HSE06@PBE predicts that Bi2Te3 (space group R-3m) (under biaxial strain of +0.8% in the (0001) plane) has a calculated smallest valence-to-conduction band gap at the same k-point of 0.480 eV. When unstrained Bi2Te3 (R-3m) is measured, the smallest direct gap is 0.18 eV. GGA-PBEsol predicts that MoMnNi2 (space group Pmmm) (remark: not the ground state) has a formation enthalpy of 0.00 eV atom⁻¹. r²SCAN predicts that Rb2AgInCl6 double perovskite (under biaxial strain of -0.5% in the (001) plane) has an energy relative to the unstrained structure of 0.335 meV atom⁻¹ and a mean biaxial stress (tension positive) of -0.297 GPa. GGA-PBE predicts that Ge5Si2C3 (space group R3m) (strained +2.4% in shear between [0001] and [11-20]) has a mean nearest-neighbour (NN) spacing of 2.066 angstrom, a smallest first-neighbour distance of silicon of 1.890 angstrom and a longest Si bond length in the first coordination shell of 2.076 angstrom. GGA-PBE predicts that YBiAl2O6 (space group R32) has a calculated density of 6.931 g cm⁻³, a mean nearest-neighbour (NN) spacing of 1.999 angstrom, a lattice constant a of 5.362 angstrom, a lattice constant c of 12.93 angstrom and a mean distance d_avg of the 3 nearest atoms from the Bi site of 2.355 angstrom. PET-OMAD-S (machine-learned potential) predicts that InB5P6 (space group Amm2) (remark: doubtful: it includes the strain energy of another functional's geometry) has a formation enthalpy of 0.30 eV atom⁻¹. GGA-PBE gives KYGa2Sb2 (space group Pmm2) (at a pressure of 3 GPa) a density of states within about 0.2 eV of the Fermi energy of 0.343 states/eV per atom. GGA-PBEsol predicts that tetragonal ZrO2 (uniaxially strained by -0.8% along [100]) has a lowest ω_opt(Γ) (< 0 if imaginary) of 104.9 1/cm, a mean high-frequency relative permittivity of 5.592 and an orientationally averaged refractive index in the long-wavelength limit of 2.365. Measurements on ZrO2 (tetragonal, P42/nmc) find a refractive index of 2.05 (film, visible region, approximate). Measurements on unstrained ZrO2 (tetragonal, P42/nmc) find an electronic permittivity of 4.9 (orientation average). Tersoff (force field) predicts that SiGe (space group R3m) (+0.5% biaxial strain in the (11-20) plane) has an average volume per atom of 21.4 Å3/atom. GGA-PBE predicts that Hf4CN (space group I-4m2) (-2.25% biaxial strain in the (001) plane, other dimensions held) has a density of states within about 0.2 eV of the Fermi energy of 0.358 states/eV per atom. AM05 gives a 2D sheet of GeSe (strained +3% along both in-plane axes) a valence band maximum below the vacuum level of 4.92 eV. DFT-LDA predicts that WN (space group P6_3mc) (under biaxial strain of +1.5% in the (0001) plane) has a calculated energy gap of 0.00 eV. MACE-MPA-0 (machine-learned potential) predicts that In3Al2As5 (space group Imm2) has a lowest ω_opt(Γ) (< 0 if imaginary) of 44.68 1/cm. r²SCAN predicts that Hf3Zr3N4O6 (space group Cm) (uniaxially strained by +1% along [010]) has a lattice constant a of 10.45 angstrom, a b of 4.086 angstrom, a lattice constant c of 10.57 angstrom, a calculated density of 7.077 g cm⁻³, a mean nearest-neighbour (NN) spacing of 2.078 angstrom and a smallest first-neighbour distance of hafnium of 1.980 angstrom. PET-OMat-S (machine-learned potential) gives Co4GeSi3 (space group Pm) a formation enthalpy of -0.42 eV atom⁻¹. r²SCAN predicts that Sr2PbTi3O9 (space group P4/mmm) (+1% (001) biaxial strain, out-of-plane dimension fixed) has an average electron effective mass of 0.67 m_e.